An O atom (bonded to 1 In, 1 Ga and 1 Zn; 3.65 Å from the defect) at interstitial H (charge -1; as a hydroxyl; nearest metals Zn at 2.5 Å, Zn at 2.5 Å, Zn at 3.2 Å, Ga at 3.6 Å and In at 3.6 Å) in low-density amorphous InGaZnO4 (4.75 g/cm³) was studied in LAK on r2SCAN geometries (remark: such values missed their lab check; a learned potential made the glass; metals trap two of the electrons, and in HSE06 such forms are almost never as stable as charge +1), where its quadrupole coupling C_Q of ¹⁷O equals 3.80 MHz.